Calculated properties

Calculations on the (11-20) surface of GeSi3 [R3m] (9.7 Å film, hydrogen-capped) with GGA-PBEsol yield a z_max − z_min of the non-H nuclei in the slab of 7.811 Å and a d_min (non-H atoms only) of 2.342 Å.

With GGA-PBEsol, we obtain for the (0001) surface of lonsdaleite (C) [P6_3/mmc, no. 194] (18.7 Å film with H-terminated surfaces) a z_max − z_min of the non-H nuclei in the slab of 17.14 Å and a d_min (non-H atoms only) of 1.526 Å.

Calculations on diamond-cubic Ge(001) [Fd-3m, no. 227] (7.2 Å film with H-terminated surfaces) with GGA-PBE yield a z_max − z_min of the non-H nuclei in the slab of 5.640 Å and a d_min (non-H atoms only) of 2.468 Å.

Calculations on the (110) surface of 3C-SiC [F-43m] (6.2 Å film, hydrogen-capped) with GGA-PBEsol yield a z_max − z_min of the non-H nuclei in the slab of 4.607 Å and a d_min (non-H atoms only) of 1.871 Å.

With GGA-PBEsol, we obtain for trigonal ordered Sn0.5Ge0.5(10-10) [P-3m1, no. 164] (11.1 Å film with H-terminated surfaces) a z_max − z_min of the non-H nuclei in the slab of 9.047 Å and a d_min (non-H atoms only) of 2.467 Å.

Calculations on orthorhombic ordered Sn0.25Si0.25Ge0.5(010) [Fmm2, no. 42] (9.9 Å film with H-terminated surfaces) with GGA-PBEsol yield a z_max − z_min of the non-H nuclei in the slab of 8.491 Å and a d_min (non-H atoms only) of 2.414 Å.

With GGA-PBEsol, we obtain for the (11-20) surface of SnSi2Ge3 [P3m1] (8.1 Å film, hydrogen-capped) a z_max − z_min of the non-H nuclei in the slab of 6.341 Å and a d_min (non-H atoms only) of 2.388 Å.

Calculations on Si-XII(10-10) (8.9 Å film with H-terminated surfaces) with GGA-PBE yield a z_max − z_min of the non-H nuclei in the slab of 9.312 Å and a d_min (non-H atoms only) of 2.337 Å.

Calculations on monoclinic SnGeSi(010) [Cm, no. 8] (8.3 Å film with H-terminated surfaces) with GGA-PBEsol yield a z_max − z_min of the non-H nuclei in the slab of 6.341 Å and a d_min (non-H atoms only) of 2.338 Å.

With GGA-PBEsol, we obtain for orthorhombic ordered Si0.5Sn0.5(100) [Pmm2, no. 25] (10.5 Å film with H-terminated surfaces) a z_max − z_min of the non-H nuclei in the slab of 8.619 Å and a d_min (non-H atoms only) of 2.345 Å.

Calculations on zinc-blende Si0.5Ge0.5(110) (11.8 Å film with H-terminated surfaces) with GGA-PBEsol yield a z_max − z_min of the non-H nuclei in the slab of 9.734 Å and a d_min (non-H atoms only) of 2.382 Å.

Calculations on diamond cubic Sn(111) (11.5 Å film with H-terminated surfaces) with GGA-PBE yield a z_max − z_min of the non-H nuclei in the slab of 8.482 Å and a d_min (non-H atoms only) of 2.861 Å.

Calculations on monoclinic ordered Ge0.8Si0.2(100) [C2/m, no. 12] (17.1 Å film with H-terminated surfaces) with DFT-LDA yield a z_max − z_min of the non-H nuclei in the slab of 15.87 Å and a d_min (non-H atoms only) of 2.370 Å.

With GGA-PBEsol, we obtain for hexagonal SnC(10-10) [P6_3mc, no. 186] (6.2 Å film with H-terminated surfaces) a z_max − z_min of the non-H nuclei in the slab of 5.110 Å and a d_min (non-H atoms only) of 2.158 Å.

With r²SCAN, we obtain for trigonal ordered Ge0.75Sn0.25(11-20) [P3m1, no. 156] (6.2 Å film with H-terminated surfaces) a z_max − z_min of the non-H nuclei in the slab of 4.270 Å and a d_min (non-H atoms only) of 2.448 Å.

Calculations on the (100) surface of GeSi2 [C2/m] (11.8 Å film, hydrogen-capped) with GGA-PBE yield a z_max − z_min of the non-H nuclei in the slab of 9.748 Å and a d_min (non-H atoms only) of 2.358 Å.